DFT results

PbSnS2 [No. 166]
functional: SCAN
remark: doubtful: the gap is so narrow that the bands may be crossed or inverted
calculated min. direct gap: 0.048 eV